DFT-PBEsol gives Sn₂Sc₆SiTe₃ in C2/m (at p = 1.5 GPa) a lowest optical phonon at the zone centre (negative if imaginary) of 64.68 cm⁻¹.

GFN1-xTB (tight binding) gives Ga₅InBAs₇ in R3m a shear modulus (Hill average) of 26.09 GPa, a Young's modulus (Hill average) of 69.09 GPa, an elastic constant C11 of 96.44 GPa, an elastic constant C12 of 53.25 GPa, an elastic constant C13 of 40.05 GPa and an elastic constant C33 of 131.5 GPa.

r2SCAN+D3(BJ) predicts that rhombohedral BaBiO3 in R-3 (+1.6% uniaxial strain along [0001], other dimensions held) has a calculated smallest direct gap of 1.312 eV.

BLYP predicts that RbCsAsBr₅ in Imm2 (remark: doubtful) has a mean electron mass of 1.03 electron masses.

DFT (r2SCAN) gives ordered Ta₂.₅Nb₀.₅N₅ in Amm2 a calculated band gap of 1.5 eV.

r2SCAN+SOC gives ordered RbSbS₀.₅TeSe₀.₅ in P1 an energy of formation of -0.7 eV per atom.

DFT-PBEsol gives BiTlLi₂Br₆ in R-3 a bulk modulus of 15 GPa.

hybrid DFT (HSE06) gives PtV in P2₁/m (lattice fixed to that of VNi) a calculated band gap of 0.0 eV.

hybrid DFT (HSE06) predicts that GaIn₃Sc₃N₇ in R3m (under biaxial strain of +1% in the (0001) plane, other dimensions fixed) has a calculated smallest direct gap of 2.053 eV.

DFT-PBEsol gives HgSnS₂ in P3m1 (remark: doubtful: it relaxed to a cell whose proportions differ from the given one's by over 8%) a lowest optical phonon at the zone centre (negative if imaginary) of 18.90 cm⁻¹.

hybrid DFT (HSE06) predicts that SnPbSSe in R3m (remark: doubtful: the gap is so narrow that the bands may be inverted) has a mean electron mass of 0.12 electron masses.

r2SCAN+D3(BJ) predicts that ScLa₂SbTe₆ in Cm (remark: doubtful) has a hole mass (harmonic mean over directions) of 1.026 m_e.